Simulation summary

Compound, Case, Method, Remark, Result
Ge–H bond-breaking reaction in the aqueous acid hydrolysis of GeH3-H by H3O⁺, "direct reaction in 1 M etchant without forming an adduct, 3 extra explicit solvent waters", r2SCAN-D4/SMD//B3LYP-D4, this method missed its lab check, "free energy of the pre-reaction complex with respect to the isolated reactants at 25 °C 31.8 kJ/mol; ΔG‡ vs. separated reactants (Ge–O formation, Ge–H cleavage, 2 H transfers, 25 °C) 131.6 kJ/mol; Gibbs free energy change from the separated reactants to the product complex at 25 °C 23.7 kJ/mol"
reaction in which HF cleaves the B–O bond of the borosilicate glass model fragment B(OH)2-OSi(OH)3 in an aqueous medium, "extra explicit waters: 4, etchant: 1 M, mechanism: associative", PBE0-D3(BJ)/SMD//B3LYP-D4, this method missed its lab check, "free energy of the pre-reaction complex with respect to the isolated reactants at 25 °C 13.5 kJ/mol; ΔG‡(TS1) vs. separated reactants (B–F formation, 25 °C) 48.2 kJ/mol; relative free energy ΔG of the adduct IM1 at 25 °C (separated reactants taken as zero) 16.5 kJ/mol; Gibbs free energy of the second transition state (H transfer) relative to the separated reactants at 25 °C 30.6 kJ/mol; G_rel of intermediate 2 (adduct, 25 °C, reference: reactants at infinite separation) 31.6 kJ/mol; ΔG(TS3, B–O cleavage) vs. separated reactants at 25 °C 40.9 kJ/mol"
wet-etch step in which HF in water breaks the Si-O bond of the SiO2 cluster model Si(OH)2F-OSiH3, "extra explicit waters: 4, etchant: 1 M, mechanism: associative", ωB97M-V/C-PCM//B3LYP-D4, this method missed its lab check, "free energy of the pre-reaction complex with respect to the isolated reactants at 25 °C 38.3 kJ/mol; ΔG‡(TS1) vs. separated reactants (Si–F formation, 25 °C) 49.6 kJ/mol; relative free energy ΔG of the adduct IM1 at 25 °C (separated reactants taken as zero) 24.6 kJ/mol; Gibbs free energy of the second transition state (H transfer) relative to the separated reactants at 25 °C 47.6 kJ/mol; G_rel of intermediate 2 (adduct, 25 °C, reference: reactants at infinite separation) 37.8 kJ/mol; Gibbs free energy change from the separated reactants to the product complex at 25 °C 18.5 kJ/mol"
aqueous cleavage of the Si-Si bond of SiF3-SiH2BH3⁻ (a cluster model of boron-doped silicon) by water, "microsolvated by 3 additional waters, in pure water, associative channel", r2SCAN-D4/SMD//B3LYP-D4, this method missed its lab check, free energy of the pre-reaction complex with respect to the isolated reactants at 25 °C 20.1 kJ/mol; ΔG(separated reactants → TS1) for Si-O formation with 2 H transfers at 25 °C 48.9 kJ/mol; Gibbs free energy change for forming the intermediate adduct from the separated reactants at 25 °C 33.3 kJ/mol; Gibbs energy ΔG of the second TS (silicon–silicon bond cleavage and hydrogen transfer) relative to the separate reactants at 25 °C 112.7 kJ/mol; Gibbs free energy change from the separated reactants to the product complex at 25 °C -81.7 kJ/mol
wet-etch step in which aqueous H2O2 breaks the Hf-O bond of the HfO2 cluster model Hf(OH)2F-OHf(OH)3 while keeping its own O-O bond, "explicit solvation by 3 further H2O, 1 mol dm⁻³ etchant, mechanism in which the metal first coordinates the new ligand", PBE0-D3(BJ)/SMD//B3LYP-D4, "this method missed its lab check; includes the metal's uptake of water; the metal may hold too few waters; forms with a further bridge, which can be much lower, were left out", "free energy of the pre-reaction complex with respect to the isolated reactants at 25 °C -72.4 kJ/mol; ΔG‡(TS1) vs. separated reactants (Hf–O formation, 25 °C) -54.3 kJ/mol; ΔG of the first intermediate (bond unbroken, new non-aqua ligand on the metal) vs. separated reactants at 25 °C -89.0 kJ/mol; Gibbs free energy of the second transition state (H transfer) relative to the separated reactants at 25 °C -87.8 kJ/mol; ΔG(separated reactants → H-transfer TS3) at 25 °C -93.6 kJ/mol"
aqueous-phase oxidation by the ClO⁻ anion of the Si-Si bond in Si(OH)F-Si on a silicon (100) surface modeled by an edge of a ten-atom silicon cage with H termination, multistep oxidation in 1 M etchant with 3 extra explicit solvent waters, r2SCAN-D4/SMD//B3LYP-D4, this method missed its lab check, "free energy of the pre-reaction complex with respect to the isolated reactants at 25 °C 2.9 kJ/mol; Gibbs free energy change for forming the intermediate adduct from the separated reactants at 25 °C -3.1 kJ/mol; Gibbs energy of the second transition state relative to the separated reactants (Si-O forms, Si-Si breaks and O-Cl breaks, 25 °C) -6.6 kJ/mol; Gibbs free energy change from the separated reactants to the product complex at 25 °C -473.0 kJ/mol"
"OH⁻ etching of the Si–As bond of SiF3–AsH2 in water, a cluster representation of arsenic-doped silicon", "extra explicit waters: 3, etchant: 1 M, mechanism: associative", ωB97M-V/SMD//B3LYP-D4, this method missed its lab check, "free energy of the pre-reaction complex with respect to the isolated reactants at 25 °C 35.5 kJ/mol; relative free energy ΔG of the adduct IM1 at 25 °C (separated reactants taken as zero) -66.4 kJ/mol; Gibbs free energy of TS2 (Si–As bond cleavage) relative to the separated reactants at 25 °C -22.7 kJ/mol; G(INT2) − G(separated reactants) at 25 °C (bond broken, new group on the center) -33.8 kJ/mol; relative Gibbs energy of IM3 at 25 °C (bond broken, new group bound to the center, separated reactants = 0) -19.7 kJ/mol; Gibbs free energy change from the separated reactants to the product complex at 25 °C -147.1 kJ/mol"
Si-O bond-breaking step in wet etching of a silylated oxide or low-k film by aqueous OH⁻ (cluster model Si(CH2Cl)(CH3)2-OSiH3), "extra explicit waters: 3, etchant: 1 M, mechanism: associative", LC-ωPBE-D3(BJ)/SMD//B3LYP-D4, this method missed its lab check, "free energy of the pre-reaction complex with respect to the isolated reactants at 25 °C 32.7 kJ/mol; ΔG‡(TS1) vs. separated reactants (Si–O formation, 25 °C) 73.5 kJ/mol; Gibbs free energy change for forming the intermediate adduct from the separated reactants at 25 °C 61.8 kJ/mol; Gibbs free energy of TS2 (Si–O bond cleavage) relative to the separated reactants at 25 °C 69.2 kJ/mol; Gibbs free energy change from the separated reactants to the product complex at 25 °C 7.0 kJ/mol"
"aqueous wet-etch step in which water, with help from NH3, breaks the Si-O bond of the low-k OSG model Si(CH3)2(OH)-OSi(OH)3", "extra explicit waters: 3, etchant: 1 M, mechanism: associative", ωB97M-V/SMD//B3LYP-D4, this method missed its lab check, free energy of the pre-reaction complex with respect to the isolated reactants at 25 °C 10.0 kJ/mol; Gibbs free energy change for forming the intermediate adduct from the separated reactants at 25 °C 72.2 kJ/mol; Gibbs free energy of TS2 (Si–O bond cleavage) relative to the separated reactants at 25 °C 87.6 kJ/mol; Gibbs free energy change from the separated reactants to the product complex at 25 °C 31.1 kJ/mol
wet-etch step in which HCl in water breaks the W-O bond of the WO3 cluster model WO2(OH)-OWO2OH, "with 3 extra waters treated explicitly, 1 mol L⁻¹ preassembled etchant, metal first coordinates the incoming group", LC-ωPBE-D3(BJ)/SMD//B3LYP-D4, "this method missed its lab check; includes the metal's uptake of water; the metal may hold too few waters; forms with a further bridge, which can be much lower, were left out", "free energy of the pre-reaction complex with respect to the isolated reactants at 25 °C -33.3 kJ/mol; relative Gibbs energy ΔG of the intermediate (bond uncleaved, incoming non-water group bound to the metal, 25 °C, separated reactants as zero) -53.1 kJ/mol; Gibbs free energy of TS2 (W–O bond cleavage) relative to the separated reactants at 25 °C -7.4 kJ/mol; Gibbs free energy change from the separated reactants to the product complex at 25 °C -21.7 kJ/mol"
"aqueous cleavage of the Si-O bond of Si(OH)-O at a corner of the cube Si8O12, whose other corners bear H (a cluster model of SiO2) by acid hydrolysis with H3O⁺", "extra explicit waters: 3, etchant: 1 M, mechanism: associative", ωB97M-V/SMD//B3LYP-D4, "this method missed its lab check; probably too high, as the hydronium must stay beside the bond", "free energy of the pre-reaction complex with respect to the isolated reactants at 25 °C 39.2 kJ/mol; Gibbs free energy of the first transition state (Si-O bond formation and H transfer) relative to the separated reactants at 25 °C 81.8 kJ/mol; relative free energy ΔG of the adduct IM1 at 25 °C (separated reactants taken as zero) 81.8 kJ/mol; G_rel of intermediate 2 (adduct, 25 °C, reference: reactants at infinite separation) 96.5 kJ/mol; ΔG(TS3, Si–O cleavage) vs. separated reactants at 25 °C 98.2 kJ/mol; Gibbs free energy change from the separated reactants to the product complex at 25 °C 48.3 kJ/mol"
"aqueous Si(CH3)2(NH2)-NHSiH3 + H3PO4 + H3O⁺ reaction (Si–N cleavage, SiCN cluster model)", "3 additional explicit water molecules, 1 M preassociated etchant, associative pathway", PBE0-D3(BJ)/SMD//B3LYP-D4, this method missed its lab check, "free energy of the pre-reaction complex with respect to the isolated reactants at 25 °C -42.9 kJ/mol; relative free energy ΔG of the adduct IM1 at 25 °C (separated reactants taken as zero) -33.2 kJ/mol; Gibbs free energy of the second transition state (H transfer) relative to the separated reactants at 25 °C -28.5 kJ/mol; G_rel of intermediate 2 (adduct, 25 °C, reference: reactants at infinite separation) -60.0 kJ/mol; ΔG(TS3, Si–N cleavage) vs. separated reactants at 25 °C -50.3 kJ/mol; Gibbs free energy change from the separated reactants to the product complex at 25 °C -86.7 kJ/mol"
aqueous cleavage of the Si-O bond of Si(CH3)2-O in the ring Si(CH3)2O(SiH2O)3 (a cluster model of a low-k organosilicate) by acid hydrolysis with H3O⁺, "extra explicit waters: 3, etchant: 1 M, mechanism: associative", r2SCAN-D4/SMD//B3LYP-D4, "this method missed its lab check; probably too high, as the hydronium must stay beside the bond", free energy of the pre-reaction complex with respect to the isolated reactants at 25 °C 33.4 kJ/mol; ΔG(separated reactants → TS1) for Si-O formation with 2 H transfers at 25 °C 100.8 kJ/mol; Gibbs free energy change from the separated reactants to the product complex at 25 °C 46.9 kJ/mol
"aqueous SiF3-CH2CH2SiH3 + HF reaction (Si-C cleavage, SiC or SiCO cluster model)", "extra explicit waters: 3, etchant: 1 M, mechanism: associative", r2SCAN-D4/SMD//B3LYP-D4, this method missed its lab check, "free energy of the pre-reaction complex with respect to the isolated reactants at 25 °C 29.1 kJ/mol; ΔG(separated reactants → TS1) for Si-F formation with 2 H transfers at 25 °C 39.8 kJ/mol; Gibbs free energy change for forming the intermediate adduct from the separated reactants at 25 °C 23.3 kJ/mol; Gibbs energy of the second transition state relative to the separated reactants (Si-O forms, Si-C breaks and 2 H transfers, 25 °C) 118.7 kJ/mol; Gibbs free energy change from the separated reactants to the product complex at 25 °C -81.4 kJ/mol"
wet-etch cleavage of the Si–P bond of SiF3–PH2 (Si:P cluster model) by HF2⁻(aq), "extra explicit waters: 3, etchant: 1 M, mechanism: associative", r2SCAN-D4/SMD//B3LYP-D4, this method missed its lab check, "free energy of the pre-reaction complex with respect to the isolated reactants at 25 °C 31.0 kJ/mol; relative free energy ΔG of the adduct IM1 at 25 °C (separated reactants taken as zero) -20.8 kJ/mol; Gibbs energy change from the separated reactants to transition state 2 (formation of the Si–F bond accompanied by hydrogen transfer) at 25 °C 0.5 kJ/mol; G_rel of intermediate 2 (adduct, 25 °C, reference: reactants at infinite separation) -19.6 kJ/mol; ΔG(separated reactants → TS3) at 25 °C with 2 H transfers in TS3 -19.9 kJ/mol; Gibbs free energy change for forming the third intermediate (adduct) from the isolated reactants at 25 °C -97.0 kJ/mol"
aqueous-phase HF2⁻ attack cleaving the Hf–N linkage of the Hf(OH)3-NH2 cluster representing an oxidized hafnium nitride surface, "explicit solvation by 3 further H2O, 1 mol dm⁻³ etchant, mechanism in which the metal first coordinates the new ligand", ωB97M-V/C-PCM//B3LYP-D4, this method missed its lab check; includes the metal's uptake of water; the metal may hold too few waters, "free energy of the pre-reaction complex with respect to the isolated reactants at 25 °C -124.4 kJ/mol; ΔG‡(TS1) vs. separated reactants (Hf–F formation, 25 °C) -88.4 kJ/mol; ΔG of the first intermediate (bond unbroken, new non-aqua ligand on the metal) vs. separated reactants at 25 °C -170.1 kJ/mol; relative free energy of TS2 at 25 °C (Hf-F bond formation, separated reactants taken as zero) -137.3 kJ/mol; G_rel of intermediate 2 after coordination of a new non-water ligand to the metal and before bond cleavage (25 °C, reference: separated reactants) -210.3 kJ/mol; ΔG(TS3, Hf–N cleavage) vs. separated reactants at 25 °C -145.3 kJ/mol"